DFT results

Al(C2H5)3 adsorbed on Al3Sc(111) exposing both Al and Sc atoms | rev-vdW-DF2 | zero-point energy change on adsorption: -0.02 eV | net Bader charge on the adsorbate: -0.40 e | work function change on adsorption (one adsorbate per 1.16 nm²): -0.14 eV | highest harmonic wavenumber of the adsorbate: 2991 cm-1
alpha-quartz SiO2, P_Si-S_O associate, in the q = +1 charge state | r2SCAN meta-GGA (remark: such values missed their lab check) | initial-state O 1s binding-energy shift from the perfect crystal (one atom 3.3 Å from the defect's centre): 1.00 eV | initial-state Si 2p binding-energy shift from the perfect crystal (one atom 3.3 Å from the defect's centre): 1.27 eV | initial-state O 1s binding-energy shift from the perfect crystal (one atom 3.4 Å from the defect's centre): 1.06 eV | initial-state O 1s binding-energy shift from the perfect crystal (one atom 3.5 Å from the defect's centre): 1.01 eV | initial-state O 1s binding-energy shift from the perfect crystal (one atom 3.6 Å from the defect's centre, the lower in value of 2 sorts there): 0.63 eV | initial-state O 1s binding-energy shift from the perfect crystal (one atom 3.6 Å from the defect's centre, the higher in value of 2 sorts there): 0.92 eV
monoclinic HfO2, Al_Hf-H_i associate, charge -2, C1 symmetry, local vibrational mode: the highest of 3 | HSE06 at r2SCAN's lattice | harmonic wavenumber: 1406 cm-1
gas-phase formation of Zn(SiHCl2)(C2H5) and C2H6 from Zn(C2H5)2 and SiH2Cl2 by silylation | PW6B95-D3(BJ)//ωB97X-D3(BJ) (remark: not checked against measurements) | reaction enthalpy at 298 K: -56.1 kJ/mol